Calculated properties

* amorphous In-Zn oxide (In:Zn = 1:1), O atom (neighbours In at 2.06 Å (which has 5 O), In at 2.14 Å (5 O), In at 2.19 Å (6 O); 3.16 Å from the defect) at an O vacancy (charge 0; the missing O was bonded to 3 In and 1 Zn; nearest metals In at 2.0 Å, In at 2.4 Å, Zn at 2.6 Å, In at 2.8 Å and Zn at 3.4 Å): r2SCAN (remark: not checked against measurements; a learned potential made the glass; with the core hole its sign may differ) initial-state O 1s core-level shift (CLS) from the mean O binding energy in the defect-free film -0.36 eV, initial-state contribution to the O 1s binding energy shift, referenced to the same atom with no defect present -0.76 eV
* amorphous InGaZnO<sub>4</sub>, O atom (bonded to 2 In and 2 Zn; 3.02 Å from the defect) at an O vacancy holding two H (charge +2; as one H on metal and a hydroxyl; the missing O was bonded to 1 In, 1 Ga and 1 Zn; nearest metals Zn at 1.9 Å, Ga at 2.0 Å, In at 2.5 Å, Ga at 2.7 Å and Ga at 3.1 Å): r2SCAN (remark: not checked against measurements; a learned potential made the glass; without the cell's charged background, about 0.2 eV higher per unit of positive charge; with the core hole its sign may differ) initial-state O 1s core-level shift (CLS) from the mean O binding energy in the defect-free film -0.30 eV, initial-state contribution to the O 1s binding energy shift, referenced to the same atom with no defect present 0.13 eV
* amorphous 1:1:2 indium-gallium-zinc oxide, O atom (bonded to 2 In and 2 Zn; 3.79 Å from the defect) at interstitial H (charge -1; as a hydroxyl; nearest metals Zn at 2.4 Å, Zn at 2.4 Å, Zn at 2.5 Å, Ga at 2.8 Å and In at 3.0 Å): r2SCAN (remark: not checked against measurements; a learned potential made the glass; it may ionize in a larger cell; metals trap two of the electrons, and in HSE06 such forms are almost never as stable as charge +1; without the cell's charged background, about 0.2 eV higher per unit of positive charge; with the core hole its sign may differ) initial-state O 1s core-level shift (CLS) from the mean O binding energy in the defect-free film 0.23 eV, initial-state contribution to the O 1s binding energy shift, referenced to the same atom with no defect present 0.16 eV
* In-Zn-O in the amorphous phase (In:Zn at. ratio 1:2), O atom (bonded to 1 In and 2 Zn; 3.97 Å from the defect) at an O vacancy holding one H (charge -1; as H on metal; the missing O was bonded to 1 In and 2 Zn; nearest metals Zn at 1.8 Å, Zn at 2.0 Å, In at 2.2 Å, In at 3.2 Å and Zn at 3.3 Å): r2SCAN (remark: not checked against measurements; a learned potential made the glass; it may ionize in a larger cell; metals trap two of the electrons, and in HSE06 such forms are almost never as stable as charge +1; without the cell's charged background, about 0.2 eV higher per unit of positive charge; with the core hole its sign may differ) initial-state O 1s core-level shift (CLS) from the mean O binding energy in the defect-free film 0.35 eV, initial-state contribution to the O 1s binding energy shift, referenced to the same atom with no defect present 0.04 eV
* amorphous In-Ga-Zn oxide (In:Ga:Zn = 2:2:1), O atom (of a hydroxyl; neighbours Ga at 1.87 Å (which has 4 O), In at 2.21 Å (5 O); H at 0.978 Å; 0.98 Å from the defect) at interstitial H (charge -1; as a hydroxyl; nearest metals Ga at 2.5 Å, In at 2.7 Å, Ga at 3.2 Å, In at 3.2 Å and Ga at 3.5 Å): r2SCAN (remark: not checked against measurements; a learned potential made the glass; it may ionize in a larger cell; metals trap two of the electrons, and in HSE06 such forms are almost never as stable as charge +1; includes a lasting rearrangement of the glass; without the cell's charged background, about 0.2 eV higher per unit of positive charge; with the core hole its sign may differ) initial-state O 1s core-level shift (CLS) from the mean O binding energy in the defect-free film 0.82 eV, initial-state contribution to the O 1s binding energy shift, referenced to the same atom with no defect present 0.54 eV
* amorphous 4:1:1 indium-gallium-zinc oxide, O atom (bonded to 2 In and 1 Ga; 2.88 Å from the defect) at an O vacancy holding one H (charge +1; as H on metal; the missing O was bonded to 2 In and 2 Ga; nearest metals Ga at 1.8 Å, Ga at 2.0 Å, In at 2.3 Å, In at 2.4 Å and Ga at 3.4 Å): r2SCAN (remark: not checked against measurements; a learned potential made the glass; without the cell's charged background, about 0.2 eV higher per unit of positive charge; with the core hole its sign may differ) initial-state O 1s core-level shift (CLS) from the mean O binding energy in the defect-free film 0.43 eV, initial-state contribution to the O 1s binding energy shift, referenced to the same atom with no defect present 0.17 eV
* amorphous 5:1:6 indium-gallium-zinc oxide, O atom (bonded to 1 In and 2 Zn; to 2 In and 2 Zn without the defect; 2.61 Å from the defect) at an O vacancy holding one H (charge -1; as H on metal; the missing O was bonded to 4 In; nearest metals In at 1.7 Å, In at 2.2 Å, In at 2.3 Å, In at 2.6 Å and In at 3.7 Å): r2SCAN (remark: not checked against measurements; a learned potential made the glass; it may ionize in a larger cell; metals trap two of the electrons, and in HSE06 such forms are almost never as stable as charge +1; without the cell's charged background, about 0.2 eV higher per unit of positive charge; with the core hole its sign may differ) initial-state O 1s core-level shift (CLS) from the mean O binding energy in the defect-free film -0.10 eV, initial-state contribution to the O 1s binding energy shift, referenced to the same atom with no defect present -0.20 eV
* amorphous 4:2:3 indium-gallium-zinc oxide, O atom (neighbours Ga at 1.84 Å (which has 4 O), Zn at 1.91 Å (4 O), In at 2.16 Å (5 O); 3.35 Å from the defect) at interstitial H (charge -1; as H on metal; nearest metals In at 1.8 Å, Zn at 2.3 Å, In at 2.8 Å, Zn at 3.0 Å and Zn at 3.1 Å): r2SCAN (remark: not checked against measurements; a learned potential made the glass; usually not the lowest form at this charge; without the cell's charged background, about 0.2 eV higher per unit of positive charge; with the core hole its sign may differ) initial-state O 1s core-level shift (CLS) from the mean O binding energy in the defect-free film 0.46 eV, initial-state contribution to the O 1s binding energy shift, referenced to the same atom with no defect present 0.41 eV
* amorphous Ga<sub>2</sub>O<sub>3</sub>, O atom (bonded to 4 Ga; 3.90 Å from the defect) at interstitial H (charge +1; as a hydroxyl; nearest metals Ga at 2.5 Å, Ga at 2.6 Å, Ga at 2.9 Å, Ga at 3.0 Å and Ga at 3.3 Å): r2SCAN (remark: not checked against measurements; a learned potential made the glass; without the cell's charged background, about 0.2 eV higher per unit of positive charge; with the core hole its sign may differ) initial-state O 1s core-level shift (CLS) from the mean O binding energy in the defect-free film 0.38 eV, initial-state contribution to the O 1s binding energy shift, referenced to the same atom with no defect present 0.00 eV
* amorphous 5:1:3 indium-gallium-zinc oxide, O atom (bonded to 1 In, 1 Ga and 1 Zn; 3.21 Å from the defect) at an O vacancy (charge 0; the missing O was bonded to 2 In, 1 Ga and 1 Zn; nearest metals Ga at 1.8 Å, In at 2.1 Å, In at 2.1 Å, Zn at 2.5 Å and Ga at 3.5 Å): r2SCAN (remark: not checked against measurements; a learned potential made the glass; with the core hole its sign may differ) initial-state O 1s core-level shift (CLS) from the mean O binding energy in the defect-free film 0.03 eV, initial-state contribution to the O 1s binding energy shift, referenced to the same atom with no defect present 0.02 eV
* amorphous 3:1:2 indium-gallium-zinc oxide, O atom (bonded to 1 In, 1 Ga and 2 Zn; 3.25 Å from the defect) at interstitial H (charge +1; as a hydroxyl; nearest metals Zn at 2.3 Å, Zn at 2.3 Å, In at 2.6 Å, In at 2.9 Å and In at 3.0 Å): r2SCAN (remark: not checked against measurements; a learned potential made the glass; without the cell's charged background, about 0.2 eV higher per unit of positive charge; with the core hole its sign may differ) initial-state O 1s core-level shift (CLS) from the mean O binding energy in the defect-free film 0.69 eV, initial-state contribution to the O 1s binding energy shift, referenced to the same atom with no defect present 0.19 eV
* In-Ga-O in the amorphous phase (In:Ga at. ratio 1:1), O atom (bonded to 2 In and 1 Ga; 3.02 Å from the defect) at interstitial H (charge -1; as a hydroxyl; nearest metals In at 2.4 Å, Ga at 2.5 Å, In at 2.5 Å, In at 2.7 Å and Ga at 3.0 Å): r2SCAN (remark: not checked against measurements; a learned potential made the glass; metals trap two of the electrons, and in HSE06 such forms are almost never as stable as charge +1; includes a lasting rearrangement of the glass; without the cell's charged background, about 0.2 eV higher per unit of positive charge; with the core hole its sign may differ) initial-state O 1s core-level shift (CLS) from the mean O binding energy in the defect-free film -0.54 eV, initial-state contribution to the O 1s binding energy shift, referenced to the same atom with no defect present -0.32 eV
* amorphous 1:4:1 indium-gallium-zinc oxide, O atom (bonded to 1 In and 3 Ga; 2.84 Å from the defect) at an O vacancy (charge 0; the missing O was bonded to 3 Ga; nearest metals Ga at 1.6 Å, Ga at 1.7 Å, Ga at 2.4 Å, Ga at 2.8 Å and Ga at 3.2 Å): r2SCAN (remark: not checked against measurements; a learned potential made the glass; with the core hole its sign may differ) initial-state O 1s core-level shift (CLS) from the mean O binding energy in the defect-free film 0.49 eV, initial-state contribution to the O 1s binding energy shift, referenced to the same atom with no defect present -0.02 eV
* amorphous 1:3:6 indium-gallium-zinc oxide, O atom (bonded to 2 Ga and 1 Zn; to 1 In, 2 Ga and 1 Zn without the defect; 2.98 Å from the defect) at interstitial H (charge -1; as a hydroxyl; nearest metals Ga at 2.3 Å, Zn at 2.4 Å, Zn at 2.5 Å, Zn at 2.6 Å and Zn at 2.6 Å): r2SCAN (remark: not checked against measurements; a learned potential made the glass; metals trap two of the electrons, and in HSE06 such forms are almost never as stable as charge +1; includes a lasting rearrangement of the glass; without the cell's charged background, about 0.2 eV higher per unit of positive charge; with the core hole its sign may differ) initial-state O 1s core-level shift (CLS) from the mean O binding energy in the defect-free film 0.46 eV, initial-state contribution to the O 1s binding energy shift, referenced to the same atom with no defect present -0.17 eV
* amorphous 2:1:1 indium-gallium-zinc oxide, O atom (bonded to 2 In and 1 Ga; 3.99 Å from the defect) at an O vacancy (charge +2; the missing O was bonded to 4 In; nearest metals In at 2.1 Å, In at 2.2 Å, In at 2.6 Å, In at 2.9 Å and In at 3.5 Å): r2SCAN (remark: not checked against measurements; a learned potential made the glass; without the cell's charged background, about 0.2 eV higher per unit of positive charge; with the core hole its sign may differ) initial-state O 1s core-level shift (CLS) from the mean O binding energy in the defect-free film -0.12 eV, initial-state contribution to the O 1s binding energy shift, referenced to the same atom with no defect present 0.19 eV
* In-Zn-O in the amorphous phase (In:Zn at. ratio 1:3), O atom (bonded to 4 Zn; 2.54 Å from the defect) at an O vacancy holding one H (charge -1; as H on metal; the missing O was bonded to 4 Zn; nearest metals Zn at 1.3 Å, Zn at 1.7 Å, Zn at 1.7 Å, Zn at 2.8 Å and In at 3.3 Å): r2SCAN (remark: not checked against measurements; a learned potential made the glass; it may ionize in a larger cell; metals trap two of the electrons, and in HSE06 such forms are almost never as stable as charge +1; includes a lasting rearrangement of the glass; without the cell's charged background, about 0.2 eV higher per unit of positive charge; with the core hole its sign may differ) initial-state O 1s core-level shift (CLS) from the mean O binding energy in the defect-free film 0.07 eV, initial-state contribution to the O 1s binding energy shift, referenced to the same atom with no defect present 0.28 eV